Calculated properties

TPSS gives Sr2AuSb (P4/mmm) a formation energy of -0.85 eV atom⁻¹. r²SCAN predicts that trigonal Al₃GaNAs₃ (P3m1) has a formation energy of -0.50 eV atom⁻¹. SevenNet-l3i5 (machine-learned potential) gives hexagonal Zr₂CSb (P6₃/mmc) a formation energy of -0.85 eV atom⁻¹. SevenNet-0 (machine-learned potential) predicts that cubic VCu₃ intermetallic (Pm3̄m) has a formation energy of 0.06 eV atom⁻¹.